{"formula": "Nb2CSi", "sg": "Pmmn", "xc": "rev-vdW-DF2", "N(E) within ~0.2 eV of EF [states/eV per atom]": 0.549}